Calculated properties

DD-r2SCANH predicts that MgZn7O8 (space group P3m1) (+1.5% biaxial strain in the (0001) plane) has a calculated E<sub>g</sub>^dir of 3.799 eV.
PBEsol predicts that In<sub>2</sub>Al<sub>3</sub>As<sub>3</sub>Bi<sub>2</sub> (space group R3m) (in the unit cell of In<sub>2</sub>Al<sub>3</sub>As<sub>3</sub>Sb<sub>2</sub>) has a calculated E<sub>gap</sub> of 0.0 eV.
PBEsol predicts that In4NP2As (space group R3m) (at 4 GPa) has a V/N of 22 Å3/atom.
r2SCAN predicts that CsCaBr3 (space group P4/mbm) has a relative permittivity ε<sub>r</sub> (electronic contribution, averaged over directions) of 2.876, a long-wavelength refractive index n<sub>∞</sub> averaged over polarisation directions of 1.696 and a refractive index difference n<sub>e</sub> − n<sub>o</sub> of 0.005.
AM05 predicts that γ-MoC (space group P-6m2) (-1% biaxial strain in the (0001) plane) has a calculated E<sub>gap</sub> of 0.0 eV. Measurements on unstrained MoC (phase not stated) find a band gap of 0 eV (a metal, no gap).
AM05 gives Pd<sub>3</sub>RuSi<sub>8</sub> (space group Pm-3m) a V/N of 15 Å3/atom.
PET-OMAD-S (machine-learned potential) predicts that RhIn2 (space group Fm-3m) (remark: without LO-TO splitting) has a highest phonon wavenumber at q = 0 (without LO–TO splitting) of 163 cm^-1.
LDA predicts that Zr2TaN3 (space group Immm) has an electronic DOS in a window of about ±0.2 eV centered on the Fermi energy of 0.353 states/eV per atom.
PBEsol predicts that CsSrInI<sub>6</sub> (space group P312) has an elastic stiffness coefficient c<sub>33</sub> of 6.99 GPa, an elastic stiffness coefficient c<sub>44</sub> of 3.98 GPa, a ν (Hill average) of 0.375, a polycrystalline longitudinal elastic wave velocity v<sub>l</sub> of 1.687 km s⁻¹, an aggregate shear-wave velocity V<sub>S</sub> of 0.754 km s⁻¹ and a Debye temperature from elastic constants of 68.22 K.
PBEsol predicts that PdNiBi (space group P-62m) (remark: doubtful) has an electronic DOS in a window of about ±0.2 eV centered on the Fermi energy of 0.481 states/eV per atom.
LDA predicts that Sc<sub>3</sub>InS<sub>6</sub> (space group R3) has a V/N of 20 Å3/atom.
PBEsol predicts that Sr3Mg2Cu2As4 (space group P-3m1) has a calculated E<sub>g</sub>^dir of 0.479 eV.
HISS predicts that ordered Ba<sub>2</sub>Sn<sub>0.5</sub>Ge<sub>0.5</sub>Se<sub>0.5</sub>S<sub>3.5</sub> (space group P1) (remark: doubtful) has a hole conductivity effective mass (directional harmonic mean) of 0.613 m₀.
HSE06 predicts that In<sub>3</sub>GaAs<sub>2</sub>NSb (space group Cm) (remark: doubtful: it includes the strain energy of another functional's geometry) has an E<sub>form</sub> of 0.0 eV atom⁻¹.
r2SCAN predicts that Ta<sub>2</sub>Se (space group P4/nmm) has an electronic DOS in a window of about ±0.2 eV centered on the Fermi energy of 0.647 states/eV per atom, a free-carrier plasma energy averaged over all directions of 2.744 eV, a free-carrier plasma energy in the ab plane of 3.136 eV, a c-axis Drude plasma frequency of 1.706 eV, a mean ρ<sub>0</sub> × λ over crystal directions of 19.79 10⁻¹⁶ Ω m² and a resistivity–mean free path product in the basal plane of 15.77 10⁻¹⁶ Ω m².
PBEsol predicts that Ga3B2Bi5 (space group I-4m2) has an electronic DOS in a window of about ±0.2 eV centered on the Fermi energy of 0.152 states/eV per atom, a polycrystalline shear modulus in the Voigt-Reuss-Hill approximation of 24.92 GPa, a VRH-averaged elastic modulus E of 64.56 GPa, an elastic stiffness coefficient c<sub>11</sub> of 84.42 GPa, an elastic stiffness coefficient c<sub>12</sub> of 33.44 GPa and an elastic stiffness coefficient c<sub>13</sub> of 39.48 GPa.